DFT results

| Compound | Space group | Method | Result |
|---|---|---|---|
| orthorhombic ScPd5Ge2 | No. 71 | PET-OMat-S (machine-learned potential) | B_0 128 GPa |
| RuB | P-6m2 | optB88-vdW | electronic DOS in a window of about ±0.2 eV centered on the Fermi energy 0.291 states/eV per atom; mean magnitude of the group velocity on the Fermi surface 6.384 10⁵ m/s |